DFT results

1. α-cristobalite SiO2(101) with 4.9 single silanols per nm², band of the symmetric Si-C stretch of CH3 bonded to Si (mixed with the Si-O stretch of O bonded to C and Si; motion of the slab's own bonds; one mode per cell) at the reacting site after the step O-H* + SiMe3(OMe) → O-SiMe2(OMe)* + CH4, 1.6 nm² cell: r2SCAN+rVV10 (remark: the product may have lower forms) mean bond length ⟨r⟩ of the stretching bonds 1.845 Å, Cartesian harmonic force constant k coupling the two atoms along their bond 16.2 eV/Å²